When cubic PbZrO3 in Pm-3m is calculated with PET-MAD-S 1.6 (machine-learned potential), the lowest optical phonon at the zone centre (negative if imaginary) is -145.1 cm⁻¹. When orthorhombic YScAlN3 in Imm2 is calculated with PET-OMat-S+D3(BJ) (machine-learned potential), the lowest optical phonon at the zone centre (negative if imaginary) is -216.4 cm⁻¹. We ran PET-OMAD-S (machine-learned potential) on trigonal ordered In2.5Al0.5NSb2 in P3m1 and found that its lowest optical phonon at the zone centre (negative if imaginary) is -169.6 cm⁻¹. Experiment gives TiO2 (rutile, P42/mnm) an electronic permittivity of 7 (single crystal, direction not clearly stated). When TiO2 in P6222 is calculated with PBE, the lowest optical phonon at the zone centre (negative if imaginary) is 23.99 cm⁻¹ and the mean electronic relative permittivity is 3.643. When orthorhombic MnFe2NiB2 in Cmm2 is calculated with SevenNet-l3i5 (machine-learned potential), the lowest optical phonon at the zone centre (negative if imaginary) is 56.89 cm⁻¹. When hcp Al in P6_3/mmc ((0001) plane strained biaxially by -2.4%) is calculated with PBE, the lowest optical phonon at the zone centre (negative if imaginary) is 131.9 cm⁻¹. We ran PBEsol on dhcp Co in P63/mmc and found that its lowest optical phonon at the zone centre (negative if imaginary) is 119.3 cm⁻¹. We ran SevenNet-0 (machine-learned potential) on tetragonal PbRu2SnO6 in P4/mmm and found that its lowest optical phonon at the zone centre (negative if imaginary) is -188.6 cm⁻¹. When monoclinic ordered Mg0.5Zn0.5CoF5 in C2 is calculated with SevenNet-0 (machine-learned potential), the lowest optical phonon at the zone centre (negative if imaginary) is 12.76 cm⁻¹. We ran MACE-MPA-0 (machine-learned potential) on tetragonal TaMo2W4Al in P4/mmm and found that its lowest optical phonon at the zone centre (negative if imaginary) is 102.9 cm⁻¹. When RuAsP in Pmn21 is calculated with PBEsol, the lowest optical phonon at the zone centre (negative if imaginary) is 133.8 cm⁻¹. We ran PBEsol on orthorhombic GeSi2 in Imm2 (at a pressure of 0.5 GPa) and found that its lowest optical phonon at the zone centre (negative if imaginary) is 96.41 cm⁻¹. When rhombohedral ordered PbS0.5Se0.5 in R-3m ((0001) plane strained biaxially by +1%) is calculated with PBE, the lowest optical phonon at the zone centre (negative if imaginary) is 42.76 cm⁻¹. When orthorhombic FePI in Pmn2_1 is calculated with PBEsol, the lowest optical phonon at the zone centre (negative if imaginary) is 116.8 cm⁻¹. When Ruddlesden–Popper KLaTiO4 (at a pressure of 5 GPa) is calculated with PBEsol, the lowest optical phonon at the zone centre (negative if imaginary) is 65.66 cm⁻¹, the mean electronic relative permittivity is 4.619, the long-wavelength refractive index (mean over directions) is 2.149 and the birefringence (extraordinary less ordinary index) is -0.117. When a free-standing 2D crystal of C (biaxial strain ε∥ = -1.6%) is calculated with WC, the lowest optical phonon at the zone centre (negative if imaginary) is 871.6 cm⁻¹.